Computed values

With r²SCAN, we obtain for a Ga atom (bonded to 4 O; 3.47 Å from the defect) at an O vacancy (charge 0; the missing O was bonded to 2 In and 1 Ga; nearest metals In at 1.3 Å, In at 1.8 Å, Ga at 2.9 Å, Zn at 3.3 Å and Zn at 3.5 Å) in amorphous In-Ga-Zn oxide (In:Ga:Zn = 1:3:2) (remark: such values missed their lab check; a learned potential made the glass) a C_Q(⁷¹Ga) of 9.6 MHz and a quadrupolar asymmetry of 0.35. Calculations on the band of the antisymmetric C-H stretch of CH3 bonded to Si (4 modes per cell) at the reacting site after the step O-H* + SiMe3(OEt) → O-SiMe2(OEt)* + CH4 on SiO$_{2}$(101) (α-cristobalite, 4.9 single silanols/nm²) (1.6 nm² per periodic cell) with PBEsol (remark: the product may have lower forms) yield a mean bond distance of the stretching bonds of 1.104 Å. With PBE0-D3(BJ) on r2SCAN+rVV10 geometries, we obtain for one Ar atom in a-MgAl$_{2}$O$_{4}$ (lowest-energy site in one cell, centered 2.36 Å from the nearest atom of the pristine glass, shortest contact Ar–Mg 2.55 Å) (remark: not checked against measurements; a learned potential made the glass; bonds of the glass change) a dissolution energy (referenced to the free gas, negative if favorable) of 0.75 eV. Calculations on Mn$_{W}$-V$_{W}$ in wolfram in Im$\bar{3}$m, no. 229 (minimum-energy geometry along the jump path) with RPBE (remark: the same calculation in PBEsol missed its lab check) yield a lowest principal elastic dipole moment (positive sign: defect expands the lattice) of -15.1 eV, a second-largest principal component of the elastic dipole tensor (positive if the defect expands the lattice) of -15.1 eV and a largest eigenvalue of the defect force-dipole tensor (positive when the defect expands the lattice) of -14.8 eV. With HSE06, we obtain for Al$_{Ti}$-Y$_{Ti}$ in anatase titanium(IV) oxide (most stable configuration of each charge state) (remark: its two charges lie on unlike sites or axes; not checked against measurements) a (0/−2) defect level above the top of the valence band of 1.29 eV, a pressure derivative of the (0/-2) level position above the valence-band maximum of -8 meV/GPa and a pressure coefficient of the energy separation from the (0/-2) level up to the CBM of 7 meV/GPa. With transition-state theory with Eckart tunneling on PW6B95-D3(BJ)//ωB97X-D3(BJ), we obtain for the reaction Nb(N(CH$_{3}$)$_{2}$)5(g) + Si$_{2}$H$_{6}$(g) → Nb(N(CH$_{3}$)$_{2}$)4(SiH$_{3}$)(g) + SiH$_{3}$N(CH$_{3}$)$_{2}$(g) (remark: not checked against measurements) a log10 of the high-pressure-limit rate constant (cm³ molecule⁻¹ s⁻¹) at 100 °C of -29.4, a log10 of the high-pressure-limit rate constant (cm³ molecule⁻¹ s⁻¹) at 200 °C of -26.8, a log10 of the high-pressure-limit rate constant (cm³ molecule⁻¹ s⁻¹) at 300 °C of -25.0 and a log10 of the high-pressure-limit rate constant (cm³ molecule⁻¹ s⁻¹) at 400 °C of -23.8. Calculations on Ti$_{i}$ in Ga$_{3}$AlP$_{4}$ (gallium aluminum phosphide) in P$\bar{4}$3m, no. 215 (ordered alloy) with HSE06 yield a shortest Ti–P separation, defect charge +3 of 2.39 Å, a shortest Ti–Ga separation, defect charge +2 of 2.60 Å, a shortest Ti–Ga separation, defect charge +1 of 2.57 Å and a shortest Ti–Ga separation, defect charge 0 of 2.54 Å. With HSE06 ΔSCF on r2SCAN+rVV10 geometries, we obtain for a Si atom (in SiH2; bonded to 2 H, and to Cl and Si of the surface) of reacted SiH2 (turned into ClH2Si (with Cl from the slab, on Si)) on Si(100)-(2×1), with one Cl on each dimer atom (coverage 0.85 per nm²) (remark: its lab check passed, but had no case like this; other products may be lower) a Si 2p3/2 core ionization energy (relative to the vacuum level of the surface with no adsorbate, calibrated using one experimental peak) of 106.25 eV and a Si 2p3/2 chemical shift referenced to the substrate's own Si 2p3/2 line of 1.18 eV. With harmonic transition-state theory on optB88-vdW//rev-vdW-DF2, we obtain for Al(CH$_{3}$)$_{2}$Cl* dissociating into Al(CH$_{3}$)$_{2}$* and Cl* on Al/Ni-terminated NiAl (110) precovered with 2.4 1-dimethylamino-2-propoxide per square nanometre (1.64 nm² cell, dmap: 1-dimethylamino-2-propoxide) (remark: the same calculation in rev-vdW-DF2 missed its lab check on clean surfaces' barriers; the layer has a lower arrangement that the search missed; any barrier to entering the layer is left out; may be too fast, as any rise to the separated fragments isn't counted) a common logarithm of the reaction probability per surface collision from the gas phase at 300 °C, layer blocking not included of -1.6. Calculations on the cleavage of CH$_{3}$CHCHC* into CH$_{2}$CHCHC* and H* on the Al/Cu-terminated (101) surface of θ-phase CuAl$_{2}$ with rev-vdW-DF2 (remark: not checked against measurements; the surface itself rearranges) yield a reaction energy with each species adsorbed separately of 0.30 eV. With r2SCAN on HSE06 geometries, we obtain for Zn$_{Al}$-V$_{O}$ in corundum (aluminum(III) oxide) (charge 0, spin 1/2, about C1 symmetry, nucleus: O with 3 Al at 1.80 to 1.94 Å and 1 Zn at 2.17 Å, 2.17 Å from the atom with the most spin) (remark: the sign means little, as η is near 1) an electric quadrupole interaction constant eQV_zz/h of O-17 of 2.61 MHz. Calculations on diffusion of interstitial B in dinickel silicide in Pnma, no. 62 (along [010], the fastest diffusion direction, p(B$_{2}$H$_{6}$) = p(H$_{2}$) = 1 bar, assuming a dilute solution and no compound formation) with RPBE + harmonic transition-state theory on rescaled r2SCAN geometries and vibrations (remark: not checked against measurements; reaching this path from the most stable site may cost more) yield a log10 P (permeability in atoms/m/s, T = 100 °C) of -4.0, a log10 P (permeability in atoms/m/s, T = 400 °C) of 9.9 and a log10 P (permeability in atoms/m/s, T = 800 °C) of 16.5.